[r²SCAN+D3(BJ)-ATM] Ti5V2C3 (R-3m), boron-on-carbon substitution (site 1 of 2), 1 in 12 (remark: doubtful: the cells may differ in a second way, such as a distortion that only some of them made, so their differences needn't come from the stated change): density of electronic states g(E) within roughly 0.4 eV on either side of the Fermi level = 0.752 states/eV per atom
[DFT (LDA)] ordered InAs0.2Sb0.8 (Cm), (010) surface plane, 9.1 Å film: valence band maximum below the vacuum level = 4.72 eV
[DFT-HSE06] Nb6IrSn (Pm-3), Ga substituting for Sn, 1 in 4 (remark: doubtful: it includes the strain energy of another functional's geometry): substitution energy E_sub = -0.56 eV
[DFT-PBEsol] Ga2Al3P4As (Imm2): total (electronic + ionic) dielectric constant = 11.6
[DFT-PBEsol] Hf3GaN (Cmcm), neutral interstitial hafnium, 30-atom cell: density of electronic states g(E) within roughly 0.4 eV on either side of the Fermi level = 0.488 states/eV per atom
[WC] Ca3Bi3As2PSeS2 (P1) (remark: doubtful: it includes the strain energy of another functional's geometry): mixing enthalpy with respect to Cm Ca3Bi3As2PS3 and Cm Ca3Bi3As2PSe3 = 2.507 meV per atom
[DFT-r2SCAN] CaCo4Sn6 (I-42m): mean atomic volume = 18.8 Å³ per atom
[AM05] paramelaconite (Cu4O3), cadmium-on-copper substitution (4-fold site), 1 in 16 (remark: doubtful: it includes the strain energy of another functional's geometry): substitution energy E_sub = -0.56 eV
[DFT-r2SCAN] BeSiSb2 (I-42d), aluminum-on-silicon substitution, 1 in 8: substitution energy E_sub = -0.28 eV
[PBEsol+U] LiNbO3-type LiUO3, sodium-on-lithium substitution, 1 in 8: total spin magnetic moment of the cell = 8 μ_B, largest atomic spin magnetic moment = 0.875 μ_B
[DFT-r2SCAN] Al3P2As (P-4m2): length of lattice vector a = 3.922 Å, c = 16.61 Å
[DFT-r2SCAN] BeZnS2 (Cm), (11-20) surface plane, 3.6 Å film: electron affinity χ = 2.49 eV
[DFT-HSE06] W2RuNi (I4/mmm), (100) surface plane, 3.8 Å film (remark: doubtful: it includes the strain energy of another functional's geometry): specific surface energy = 3.18 J/m2
[DFT-HSE06] MgZrGa2 (P4/mmm), Zn substituting for Ga, 1 in 16: density of electronic states g(E) within roughly 0.4 eV on either side of the Fermi level = 0.251 states/eV per atom
[DFT-PBEsol] Hf3Ti4TaN8 (R-3m), neutral titanium vacancy (site 1 of 2), 32-atom cell: density of electronic states g(E) within roughly 0.4 eV on either side of the Fermi level = 0.330 states/eV per atom
[MACE-MPA-0 (machine-learned potential)] Ni5PdSi3 (Amm2): formation energy = -0.53 eV/atom
[DFT (LDA)] MgVI4 (R-3m), scandium-on-magnesium substitution, 1 in 4: total spin magnetic moment of the cell = 13 μ_B, largest atomic spin magnetic moment = 2.571 μ_B
[SOGGA] W4Mo5 (I4/mmm), (110) surface plane, 20.0 Å film (remark: doubtful: it includes the strain energy of another functional's geometry): specific surface energy = 3.45 J/m2
[HISS] Y4PdAg2Ga (R-3m), (10-10) surface, 4.3 Å film: work function = 3.08 eV
[DFT-HSE06] damiaoite (PtIn2), (311) surface plane, 3.8 Å film: work function = 3.74 eV
[DFT-PBEsol] MgCd4Zn3O8 (P3m1), neutral Zn-on-Cd antisite (site 2 of 4), 48-atom cell, from the pure elements: E_form = -1.02 eV
[DFT-PBEsol] Mg2Cd4S5Te (Cm): electron effective mass m* = 0.14 m0
[HISS] YAgS2 (P-42_1m), (001) surface plane, 4.1 Å film: valence band maximum below the vacuum level = 6.98 eV
[HSE06+D3(BJ)] RuS (P4/nmm), sheet, 2 layers: theoretical VBM–CBM gap = 0.00 eV
[DFT-r2SCAN] MAX-phase V2GaC, germanium-on-gallium substitution, 1 in 8: density of electronic states g(E) within roughly 0.4 eV on either side of the Fermi level = 0.568 states/eV per atom
[HSE12] MgPtCu4 (F-43m), neutral platinum vacancy, 24-atom cell: density of electronic states g(E) within roughly 0.4 eV on either side of the Fermi level = 0.272 states/eV per atom
[DFT-PBEsol] Co5Pt3Ni6 (P3m1), copper-on-nickel substitution (site 6 of 6), 16.7% Cu: length of lattice vector a = 2.579 Å, c = 28.61 Å, average nearest-neighbor distance at the 12-coordinate dopant site = 2.629 Å, relative change in volume per atom = 0.494 %
[DFT-HSE06] magnesium germanium phosphide (MgGeP2) (I-42d): theoretical widest DOS gap near the Fermi level EF = 2.097 eV, theoretical gap between the highest occupied and lowest unoccupied levels = 2.097 eV [lab value: MgGeP2 (sphalerite, F-43m): band gap 2.0 eV]
[SOGGA] Ti2Ru4SnGe (P4/mmm) (remark: doubtful: it includes the strain energy of another functional's geometry): mixing enthalpy with respect to Fm-3m TiRu2Ge and Fm-3m TiRu2Sn = 14.47 meV per atom
[DD-r²SCANH] LaLuSc2O6 (Imm2), magnesium-on-scandium substitution, 1 in 6 (remark: doubtful: the run may have ended in a false, metastable or unconverged electronic or spin state): theoretical widest DOS gap near the Fermi level EF = 5.285 eV, theoretical gap between the highest occupied and lowest unoccupied levels = 0.000 eV
[rMS-RPBEl] RhPd5 (Cmmm), (010) surface plane, 5.8 Å film: work function = 4.83 eV
[PET-OMat-S (machine-learned potential)] SrAgGe3 (I4mm): mean atomic volume = 22.7 Å³ per atom